Computed values

| Compound | Space group | System | Functional | Result |
|---|---|---|---|---|
| Ti₄O₅ | No. 87 | +2% equibiaxial strain in (001) | BLYP | DOS within ~0.2 eV of EF 0.530 states/eV per atom |
| MgCdHg₂Se₄ | No. 99 | - | DFT (PBEsol) | DOS within ~0.2 eV of EF 0.398 states/eV per atom |
| Sc4AuAg2Al | R-3m | on the lattice of Sc4AuAg2In | DFT (PBEsol) | DOS within ~0.2 eV of EF 0.859 states/eV per atom; G_VRH 32.71 GPa; modulus of elasticity (Hill average) 86.74 GPa; c11 137.4 GPa; c12 63.27 GPa; c13 47.16 GPa |
| La₆FeCoSn₂ | No. 107 | -3% [100] uniaxial strain | mBEEF | DOS within ~0.2 eV of EF 0.578 states/eV per atom |